[r2SCAN0+D4] K2Na3Cl5 (space group I4/mmm): calculated band gap = 7.45 eV
[DFT-PBE] rutile-type silicon(IV) oxide(0 0 1) surface, film 6.7 angstroms in thickness: ionization energy = 6.78 eV; vs experimental value: SiO2 (amorphous): ionisation energy = 9.4 eV
[DFT-PBEsol] Ni3IrSi4 (space group Pm), neutral Ir-on-Ni antisite (site 3 of 3), 32-atom cell: mean outward shift of the defect site's first shell of neighbours = 0.051 Å, largest shift of a host atom = 0.125 Å
[rSCAN] 2H-aluminum monophosphide(10-10) surface, film 13.5 angstroms in thickness: calculated band gap = 2.08 eV; vs experimental value: bulk AlP (F-43m): band gap = 2.43 eV
[DFT-PBEsol] InCu3O2 (space group R-3m), (0001) surface, 9.8 Å film: electron affinity = 4.42 eV
[DFT-PBEsol] Hf3C2N, (001) film, about 14 Å thick: density of states within about 0.2 eV of the Fermi level = 0.163 states/eV per atom
[DFT-r2SCAN] InO4ScZn(11-20) surface (space group No. 160), film 5.1 angstroms in thickness: electron affinity = 3.38 eV
[PBE+D3(BJ)] NbS4W (space group No. 59), sheet, 1-layer-thick film: cleavage energy = 0.57 J/m²
[revTPSS] wurtzite cadmium(II) selenide(11-20) surface (space group No. 186), film 4.3 angstroms in thickness (remark: doubtful: it includes the strain energy of another functional's geometry): surface energy = 0.23 J/m²
[DFT-PBEsol] Mo3N4Ta (space group No. 187), Bi incorporated on the Ta sublattice (Bi_Ta), substituted fraction x = 1/4: lattice constant a = 2.883 Å, lattice constant c = 11.46 Å, mean distance from the doped site to its 6 nearest neighbours = 2.399 Å, change in volume per atom = 2.742 %
[PBE+D3(BJ)] beta-GaSe (space group P63/mmc), Si substituting for Ga, under -0.8% of biaxial strain in the (0001) plane, 1 in 16: substitution energy = 1.62 eV
[PET-MAD-S 1.6 (machine-learned potential)] SnSi2CGe2 (space group P3m1), neutral Si-on-Ge antisite (next to 4 Si), 24-atom cell, from the pure elements: formation energy = -0.03 eV